OFR2 run on wurtzite cadmium selenide (space group P63mc), +2.4% uniaxial strain along [1-100] finished: directional harmonic mean hole mass ⟨1/mh*⟩⁻¹ = 0.232 m_0, strain energy per atom = 1.830 meV/atom, uniaxial normal stress (compression negative) = 1.003 GPa; vs experiment: unstrained CdSe (P63mc): hole mass 0.6 m_e